ωB97M-V/SMD//B3LYP-D4 with no outer waters gives [Cu(C₆H₄O₂)(H₂O)₂] dissolved in water (distorted tetrahedral, doublet, ligand bound by 2 phenolic O; ligand, in any protonation state: catecholate) (remark: a ligand is largely a radical, so the oxidation state is only formal) a lowest Wiberg bond order from Cu to the ligand's phenolic O of 0.13, a highest Wiberg bond order from Cu to the ligand's phenolic O of 0.14, a lowest Wiberg index between copper and an aqua ligand of 0.10 and a Cu–H₂O Wiberg bond order (highest value) of 0.11.